Calculations on gaseous OsI4 (name: osmium tetraiodide) with ωB97X-D3(BJ) yield a Os-I distance (center to ligand) of 2.484 Å, a smallest I-Os-I angle of 109 degrees and a largest I-Os-I angle of 110 degrees.